Computed values

Within r²SCAN+rVV10, a (100) slab of tetragonal Co2CaB2N (space group I4/mmm, No. 139) (6.9 Å thick film) (remark: doubtful) is found to have a degree of spin polarisation around EF of -8.06 %. Fe substituting for Ta in Ba2TaNbO6 (space group Fm-3m) (1 in 4) was studied in SCAN+rVV10, where its degree of spin polarisation around EF equals -22.38 % and its largest local magnetic moment (spin contribution) equals 3.627 Bohr magnetons. tetragonal Co4Y2Si3P (space group P4mm, No. 99) was studied in DFT-LDA (remark: doubtful: the average over energy may be far from the value at the Fermi level itself, and can even change the other way), where its degree of spin polarisation around EF equals 3.98 %. A (110) slab of tetragonal Ni3PdPtFe5 (space group P4mm, No. 99) (5.5 Å thick film) was studied in DFT (PBEsol) (remark: doubtful), where its degree of spin polarisation around EF equals -66.38 %. Within r2SCAN meta-GGA, a neutral Co vacancy in Mn2CoSi (space group I4/mmm) (32-atom cell) is found to have a degree of spin polarisation around EF of -3.99 % and a largest local magnetic moment (spin contribution) of 3.095 Bohr magnetons. A (010) surface slab of PdMnTe4 (film thickness ca. 8 Å, Miller–Bravais indices {11-20} in the hexagonal parent, Ni substitution at the outermost Mn positions) was studied in DFT (PBEsol), where its degree of spin polarisation around EF equals -1.48 % and its largest local magnetic moment (spin contribution) equals 2.812 Bohr magnetons. Within DFT-LDA, L21 Co2FeGe (remark: doubtful) is found to have a degree of spin polarisation around EF of -66.32 %. Within r2SCAN meta-GGA, the (010) surface of Fe2CoNi3 (space group Cmmm) (10.4 Å film) (remark: doubtful) is found to have a degree of spin polarisation around EF of -55.86 %. MgMnIn4Se7S (space group Cm) was studied in DFT (PBEsol), where its degree of spin polarisation around EF equals 49.66 % and its largest local magnetic moment (spin contribution) equals 4.025 Bohr magnetons. Within DFT (PBEsol), the (110) surface of FeZn2 (space group I4/mmm) (5.5 Å film) (remark: doubtful) is found to have a degree of spin polarisation around EF of -51.03 %. The (001) surface of Mn6Co5Ni (space group Immm) (6.0 Å film) was studied in r2SCAN meta-GGA (remark: doubtful), where its degree of spin polarisation around EF equals -21.40 %. Within r2SCAN meta-GGA, a manganese dopant on a vanadium site in B2 RuV (Mn doping level: 25%) is found to have a degree of spin polarisation around EF of 51.33 %, a total magnetic moment per cell of 5.307 Bohr magnetons and a largest local magnetic moment (spin contribution) of 3.637 Bohr magnetons. A neutral Zn-on-Ni antisite (site 2 of 2) in Ni6ZnSn (space group P-6m2) (24-atom cell) was studied in r2SCAN meta-GGA (remark: doubtful), where its degree of spin polarisation around EF equals -23.02 % and its total magnetic moment per cell equals 2.287 Bohr magnetons. A (110) slab of cubic SnNiMn (space group F-43m, No. 216) (10.2 Å thick film) was studied in DFT-LDA (remark: doubtful), where its degree of spin polarisation around EF equals 1.55 %. A (100) slab of tetragonal NiCo3Mn4 (space group I4/mmm, No. 139) (6.0 Å thick film) was studied in r²SCAN+rVV10 (remark: doubtful), where its degree of spin polarisation around EF equals -10.96 %. Within HSE06 hybrid DFT, Mo substituting for Zr in Ba2ScZrO6 (space group Fm-3m) (1 in 4) is found to have a degree of spin polarisation around EF of -78.56 %, a total magnetic moment per cell of 2 Bohr magnetons and a largest local magnetic moment (spin contribution) of 0.157 Bohr magnetons.